First-principles data

thermal atomic layer deposition of iridium on the Ir(111) surface from CpIr(η4-C4H6) followed by H₂O, doses: 10 Pa for 2 s then 100 Pa for 10 s, with 5 s purges | a mean-field microkinetic model on optB88-vdW//rev-vdW-DF2 (worse than guessing on published processes) (remark: this model missed its lab check; the model has no sink for the precursor's carbon, so any that stays limits growth; no growth of Ir, with solid C favoured; that may be false, as this functional puts deposition too far uphill) | net Ir growth per cycle at 100 °C 0.00 atoms/nm² | net Ir growth per cycle at 200 °C 0.00 atoms/nm² | net Ir growth per cycle at 300 °C 0.00 atoms/nm²
thermal ALD of IrSi on Si-terminated IrSi(011) (axes b < a < c) from IrF6, then Si2H6, doses: 10 Pa for 2 s then 100 Pa for 10 s, with 5 s purges | a mean-field microkinetic model on RPBE//rev-vdW-DF2 (worse than guessing on published processes) (remark: this model missed its lab check; saturation is unsure, as dense layers rebuild the surface; self-limited growth, off the film's composition) | net Ir growth per cycle at 100 °C 0.48 atoms/nm² | net Si growth per cycle at 100 °C 0.00 atoms/nm²